According to GGA-PBE, TiSiO4 (P2, #3) has a mean separation ⟨d⟩ between titanium and its 4 closest neighbors of 1.819 angstrom.

At the GGA-PBEsol level, Ge2TiSiN4O2 (P1) shows a mean separation ⟨d⟩ between titanium and its 4 closest neighbors of 1.878 angstrom.